DFT (r2SCAN) run on Zr2N (R-3m) finished: CIE 1976 lightness = 75, CIE 1976 a* coordinate = 2, CIE 1976 b* coordinate = 6, CIELAB chroma = 6
r²SCAN + spin-orbit coupling run on Cs₂RbSr₂Cl₇ (cesium rubidium strontium chloride) (I4/mmm) finished: valence-band spin splitting = 0.00 meV, k-linear spin-splitting coefficient of the valence band = 0.00 eV Å, SOC-induced conduction-band spin splitting = 0.00 meV, conduction-band spin-splitting coefficient α = 0.00 eV Å
DFT (r2SCAN) run on Dy₃Ru₄Si₁₂ (dysprosium ruthenium silicide) (Cmce) finished: n(Dy 5d) per atom summed over filled states = 2.2, centre of gravity of the occupied Dy 5d states with respect to the Fermi energy = -3.75 eV, n(Ru 4d) per atom summed over filled states = 7.6, centre of gravity of the occupied Ru 4d states with respect to the Fermi energy = -3.30 eV, n(Si 3p) per atom summed over filled states = 2.7, centre of gravity of the occupied Si 3p states with respect to the Fermi energy = -4.61 eV
DFT (r2SCAN) run on Ti8PdZn3 (P4/mmm) finished: G = 58.6 GPa, tensile modulus = 153 GPa, Poisson's ratio = 0.30, density ρ = 5.91 g/cm^3, bulk modulus −V(∂P/∂V) = 128 GPa, A^U = 3.1
DFT (r2SCAN) run on Ga2Sn (P63/mmc) finished: n(Ga 4s) per atom summed over filled states = 1.3, centre of gravity of the occupied Ga 4s states with respect to the Fermi energy = -5.29 eV, n(Ga 4p) per atom summed over filled states = 1.8, centre of gravity of the occupied Ga 4p states with respect to the Fermi energy = -4.55 eV, n(Sn 5s) per atom summed over filled states = 1.6, centre of gravity of the occupied Sn 5s states with respect to the Fermi energy = -6.09 eV
r²SCAN+rVV10 run on Y4GeSbSe2 (P2/m) finished: reflectivity at 450 nm = 33 %, reflectivity at 550 nm = 33 %, reflectivity at 633 nm = 35 %, reflectivity at 650 nm = 35 %
DFT (r2SCAN) run on Pd₉SnBi₂ intermetallic (P4/mmm) finished: G = 38.6 GPa, tensile modulus = 107 GPa, Poisson's ratio = 0.38, density ρ = 12.3 g/cm^3, bulk modulus −V(∂P/∂V) = 147 GPa, A^U = 0.16
DFT (r2SCAN) run on Ce(PO₄)Cl (C2/m) finished: electric field gradient (EFG) Vzz at cerium nuclei = -2.13 ×10²¹ V/m², ηQ(Ce) = 0.54, electric field gradient (EFG) Vzz at phosphorus nuclei = 2.08 ×10²¹ V/m², ηQ(P) = 0.64, electric field gradient (EFG) Vzz at chlorine nuclei = -5.19 ×10²¹ V/m², ηQ(Cl) = 0.80
DFT (r2SCAN) run on SrFe₃Ge₂ (strontium iron germanide) (P6₃/mmc) finished: log-log slope of magnetic moment versus volume = 0.71, bulk modulus −V(∂P/∂V) = 81.2 GPa
DFT (r2SCAN) run on Sr₃Au₄Zn₂In₂ intermetallic (P3̄m1) finished: G = 14.7 GPa, tensile modulus = 40.2 GPa, Poisson's ratio = 0.37, density ρ = 8.22 g/cm^3, bulk modulus −V(∂P/∂V) = 47.0 GPa, A^U = 0.28
r²SCAN+rVV10 run on C6H6I2N2O (P-1) finished: calculated direct gap Eg^dir = 2.35 eV, calculated Eg (with SOC) = 2.04 eV
r²SCAN+U shifted to the HSE06 gap run on La2CoPdO6 (R-3) finished: refractive index at 589 nm (E ⊥ c) = 3.07, nc(589 nm) = 3.01
r²SCAN+rVV10 run on LiSrPuSe₃ (lithium strontium plutonium selenide) (P2₁/m) finished: electron effective mass m* = 13.00 m₀
hybrid DFT (HSE06) run on C₁₀H₂₁NO₇Zn (P1̄) finished: calculated direct gap Eg^dir = 6.66 eV, calculated Eg (with SOC) = 6.58 eV
r²SCAN+rVV10 run on C₁₈H₁₅NO₆ (P1̄) finished: cell volume per atom = 9.1 Å³/atom
DFT (r2SCAN) run on Ba3Pt2In9 (Immm) finished: Ba 5d projected DOS at the Fermi level (states/eV per Ba atom) = 0.64, Pt 5d projected DOS at the Fermi level (states/eV per Pt atom) = 0.27, In 5s projected DOS at the Fermi level (states/eV per In atom) = 0.060, In 5p projected DOS at the Fermi level (states/eV per In atom) = 0.38
DFT (r2SCAN) run on La₄CuGe₈ (lanthanum copper germanide) (Pmm2) finished: ρλ product along the least favorable axis = 303 ×10⁻¹⁶ Ω m²
DFT (r2SCAN) run on Ba2Pd2Sn (Immm) finished: n(Ba 5p) per atom summed over filled states = 6.0, centre of gravity of the occupied Ba 5p states with respect to the Fermi energy = -13.87 eV, n(Pd 4d) per atom summed over filled states = 9.5, centre of gravity of the occupied Pd 4d states with respect to the Fermi energy = -2.69 eV, n(Sn 5s) per atom summed over filled states = 1.6, centre of gravity of the occupied Sn 5s states with respect to the Fermi energy = -7.16 eV
DFT (r2SCAN) run on Ni₅Si₂ (nickel silicide) (Cccm) finished: CIE 1976 lightness = 81, CIE 1976 a* coordinate = -2, CIE 1976 b* coordinate = 8, CIELAB chroma = 8
DFT (r2SCAN) run on Sc5HfAu6 (Immm) finished: ρλ product along the least favorable axis = 17.8 ×10⁻¹⁶ Ω m²
DFT (r2SCAN) run on RhRuSe₄ (rhodium ruthenium selenide) (P2₁/c) finished: mean Bader basin volume V_Bader of Rh = 15.7 Å³, mean Bader basin volume V_Bader of Ru = 15.3 Å³, mean Bader basin volume V_Bader of Se = 19.3 Å³
DFT (r2SCAN) run on NdPd₂Si₂ (neodymium palladium silicide) (I4/mmm) finished: width of the hyperbolic frequency range = 0.00 eV, mean ε2 over 800–2500 nm (interband only, no Drude term) = 27
DFT (r2SCAN) run on Y2Ir2Al (Immm) finished: Im ε_inter at ħω = 3 eV = 16, Im ε_inter at ħω = 5 eV = 7.1
hybrid DFT (HSE06) run on Ba₂Ti₂F₁₁ (barium titanium fluoride) (P3₂21) finished: calculated direct gap Eg^dir = 0.49 eV
DFT (r2SCAN) run on chromium phosphide (Pnma) finished: Cr 3d projected DOS at the Fermi level (states/eV per Cr atom) = 0.34, P 3p projected DOS at the Fermi level (states/eV per P atom) = 0.049
DFT (r2SCAN) run on Hf₃Pd₄Ge₂Si₂ (Immm) finished: Hf 5d projected DOS at the Fermi level (states/eV per Hf atom) = 0.25, Pd 4d projected DOS at the Fermi level (states/eV per Pd atom) = 0.15, Ge 4s projected DOS at the Fermi level (states/eV per Ge atom) = 0.005, Ge 4p projected DOS at the Fermi level (states/eV per Ge atom) = 0.057, Si 3p projected DOS at the Fermi level (states/eV per Si atom) = 0.23
DFT (r2SCAN) run on Ca₂FeAlPO₃ (P4/nmm) finished: log-log slope of magnetic moment versus volume = 2.23, bulk modulus −V(∂P/∂V) = 108 GPa
r²SCAN+U run on Tb₂Co(SO₄)₂(TeO₃)₂ (P1̄) finished: electric field gradient (EFG) Vzz at sulfur nuclei = 1.87 ×10²¹ V/m², ηQ(S) = 0.63, S quadrupolar coupling magnitude = 3.14 MHz, highest NQR transition frequency for S = 1.67 MHz
DFT (r2SCAN) run on Hf₂In₅ intermetallic (P4/mbm) finished: real part of the dielectric function at 633 nm = 0.43, ε2 at 633 nm = 21
r²SCAN+rVV10 shifted to the HSE06 gap run on C₁₄H₁₂N₂O₄ (P1̄) finished: n(0) = 1.82, optical dielectric constant = 3.30, index of refraction at 589 nm = 1.89, long-wavelength birefringence = 0.491, Δn(589 nm) = 0.591, Abbe no. = 14
r²SCAN+rVV10 run on FrInBi₂ intermetallic (C2/c) finished: centre of gravity of the occupied Bi 6p states with respect to the Fermi energy = -2.19 eV
DFT (r2SCAN) run on La₃N₂Cl (P6₃/mmc) finished: calculated electronic band gap = 0.00 eV